Simulation summary

With HSE06 hybrid DFT, we obtain for K2PbSeSO8 (#160) an average volume per atom of 15.1 Å³ per atom.
Calculations on Rb4IBr3F4 (#38) with DFT (PBEsol) yield an average electron effective mass of 0.96 m_e.
With MACE-MPA-0 (machine-learned potential), we obtain for B2 CoFe (#221) (remark: without LO-TO splitting) a highest phonon wavenumber at q = 0 (without LO–TO splitting) of 223 1/cm.
Calculations on FrOsF6 (#166) (+2% (10-10) biaxial strain, out-of-plane dimension fixed) with HSE06 hybrid DFT yield a magnetic moment per atom of 0.38 μB per atom.